First-principles data

Compound & Symmetry & Case & Theory & Remark & Result & experiment \\
\hline
Ti₃Fe₃Ir₃Ga₂Ge & Imm2, No. 44 & - & r²SCAN & the magnetic order is undecided & maximum local magnetic moment 1.61 μB; saturation magnetic polarisation Js 0.03 T; Fermi-level spin polarization magnitude 31 % & - \\
Mg₅CrAs₄ & P2₁/c, No. 14 & - & r2SCAN+rVV10 & - & calculated minimum direct band gap 0.38 eV & - \\
wurtzite indium antimonide & - & - & HSE & - & calculated band gap Eg 0.4 eV & InSb (sphalerite, F-43m): band gap = 0.18 eV (at Γ) \\
CuHfF₂ & P-4, No. 81 & - & r²SCAN & - & E_form -2.5 eV atom⁻¹ & - \\
Fe4O5 & C2 & - & r2SCAN+U & - & E_form -1.5 eV atom⁻¹ & - \\
Mo3C2 & R-3c & - & isotropic Eliashberg theory in r2SCAN & - & Tc (iso. Eliashberg, r2SCAN) 25.3 K & Mo3C2 (complex hexagonal, P63/mmc): superconducting temperature = 8 K (transition midpoint) \\
SrMo₂O₇ & P2₁/c, No. 14 & - & r²SCAN & - & mass per unit volume 4.10 g/cm³; decomposition energy (negative if stable) 27 meV atom⁻¹; cohesive energy Ec 5.76 eV atom⁻¹ & - \\
Co2Be & Pnma & - & PBEsol+DMFT at 600 K with a fixed double counting, paramagnetic & - & DMFT-calculated electronic gap of the paramagnet 0.0 eV; DMFT mass renormalization 1.93; γ per formula unit (DMFT) 36.1 mJ/(mol K²); max. local √⟨m_z²⟩ (DMFT) 1.50 μB; largest long-time local moment (z component, paramagnetic DMFT) 0.63 μB & - \\
pyrochlore Cd₂Ru₂O₇ & - & - & r²SCAN & - & energetic preference for ferromagnetism over the lowest-lying alternative ordering -129 meV per magnetic atom & - \\
ThGaSi & P6/mmm, No. 191 & - & r²SCAN & - & elastic shear modulus 58 GPa; Young's modulus 145 GPa & - \\
PdIn2SiSe6 & I41/amd & - & r2SCAN+rVV10 & - & mass per unit volume 5.75 g/cm³; decomposition energy (negative if stable) 137 meV atom⁻¹; cohesive energy Ec 3.50 eV atom⁻¹; N(EF) 0.19 per eV per atom & - \\
mullite-type Bi₂Fe₄O₉ & - & (010) surface plane & r2SCAN+U & - & ionization potential 5.5 eV & - \\
Ge₂O₃(TeO₃) & Cm, No. 8 & - & r²SCAN & - & mass per unit volume 6.01 g/cm³; cohesive energy Ec 4.47 eV atom⁻¹ & - \\
Bi4Te5 & C2/m & - & HSE06+D3 & - & volume 32 A^3/atom & - \\
ZnAuF₃ & P31m, No. 157 & - & r²SCAN & - & E_form -1.8 eV atom⁻¹ & - \\
Cu₂ZnFeAl₃Te₈ & P-42₁m, No. 113 & (001) surface plane & r2SCAN+rVV10 & may be polar & surface energy γ 0.4 J m-2 & - \\
Sr₂Y₂O₅ & C2/m, No. 12 & - & r²SCAN & - & mass per unit volume 4.75 g/cm³; decomposition energy (negative if stable) 60 meV atom⁻¹; cohesive energy Ec 6.31 eV atom⁻¹ & - \\
Cs₂NaAlBi₂ & Ibam, No. 72 & - & r²SCAN & - & E_form -0.5 eV atom⁻¹ & - \\
FeNiAs & P4/nmm, No. 129 & (001) surface plane & r²SCAN & - & workfunction 4.7 eV & - \\
CaCo₂AlSi₂ & Amm2, No. 38 & - & r²SCAN & - & total magnetic moment per atom 0.0 μB/atom & - \\
ZnZrN₂ & R-3m, No. 166 & - & r2SCANh & - & volume 11 A^3/atom & - \\
Tl₄O(CO₃) & P2₁/m, No. 11 & - & r²SCAN & - & volume 20 A^3/atom & - \\
Sr₂CuFeN₂ & P4₂/mnm, No. 136 & - & r²SCAN & - & maximum local magnetic moment 2.40 μB; saturation magnetic polarisation Js 0.00 T; energetic preference for ferromagnetism over the lowest-lying alternative ordering -20.1 meV per magnetic atom & - \\
BaSrZrO₄ & P-31m, No. 162 & - & r²SCAN & - & E_form -3.1 eV atom⁻¹ & - \\
Nb₁₂CrAl₅C₆ & P-62m, No. 189 & double counting: fixed, bands: r2scan, kelvin: 600 & r2SCAN+DMFT at 600 K with a fixed double counting & - & proportion of states on the magnetic ions at the poorer edge of the DMFT band gap, defined as 0 if the gap is absent or set by a broad band 0.00 % & - \\
zircon-type yttrium chromate(V) & - & - & r²SCAN & - & E_form -2.8 eV atom⁻¹ & - \\
Fe₃Al₂Si & P-3m1, No. 164 & - & r²SCAN & the magnetic order is undecided & total magnetic moment per atom 0.0 μB/atom & - \\
CuIn₂AsS₂ & I-4m2, No. 119 & - & HSE06 with spin-orbit coupling & - & calculated band gap Eg 0.6 eV & - \\
HfNi₂N & P2₁/c, No. 14 & - & r²SCAN & the magnetic order is undecided & total magnetic moment per atom 0.3 μB/atom & - \\
FeCoAl3 & P3m1 & - & r²SCAN & - & maximum local magnetic moment 2.42 μB; saturation magnetic polarisation Js 0.00 T; Fermi-level spin polarization magnitude 0.00 %; energetic preference for ferromagnetism over the lowest-lying alternative ordering -21 meV per magnetic atom & - \\
CrGa & Pnma, No. 62 & (210) surface plane & r²SCAN & - & workfunction 4.4 eV & - \\
Ag₂AlSn₃Ge₃ & Cmcm, No. 63 & - & r²SCAN & - & total magnetic moment per atom 0.0 μB/atom & - \\